First-principles data

Q: What does r2SCAN shifted to the HSE06 gap give for trigonal Rb3RuO5 (P3_121, #152)?
A: The computed onset–gap separation (E_onset − E_gap) is 0.00 eV, the energy at which direct absorption first reaches 10 per micrometre is 1.72 eV, the direct-transition absorption coefficient α(589 nm) is 2.1 per μm and the ideal solar cell efficiency η (thickness L = 0.5 μm, direct absorption) is 20.9 %.

Task: estimate the r2SCAN+U shifted to the HSE06 gap result for monoclinic Ba2LaWO6 (P2_1/c, #14).
Answer: computed onset–gap separation (E_onset − E_gap) 0.64 eV, energy at which direct absorption first reaches 10 per micrometre 1.64 eV, direct-transition absorption coefficient α(589 nm) 0.12 per μm and ideal solar cell efficiency η (thickness L = 0.5 μm, direct absorption) 10.2 %

Q: What does r2SCAN+U shifted to the HSE06 gap give for monoclinic V2O3F (C2, #5)?
A: The computed onset–gap separation (E_onset − E_gap) is 0.00 eV, the energy at which direct absorption first reaches 10 per micrometre is 2.20 eV, the direct-transition absorption coefficient α(589 nm) is 3.3 per μm and the ideal solar cell efficiency η (thickness L = 0.5 μm, direct absorption) is 21.2 %.

Q: What does r2SCAN+rVV10 shifted to the HSE06 gap give for orthorhombic ordered In0.2Ga0.8I (Immm, #71)?
A: The computed onset–gap separation (E_onset − E_gap) is 0.16 eV, the energy at which direct absorption first reaches 10 per micrometre is 2.62 eV, the direct-transition absorption coefficient α(589 nm) is 2.5 per μm and the ideal solar cell efficiency η (thickness L = 0.5 μm, direct absorption) is 24.6 %.